PBEsol on HSE06 geometries gives a F–In defect pair (F_i–In_Ga) in gallium nitride (GaN) (charge 0, spin 1/2, about C1 symmetry, nucleus: Ga with 4 N at 1.93 to 1.99 Å and 1 F at 2.01 Å, 1.99 Å from the atom with the most spin) (remark: this charge is never the stable one) an e²qQ/h for ⁶⁹Ga of -16.1 MHz and a Voronoi spin population of the atom of -0.006 electrons.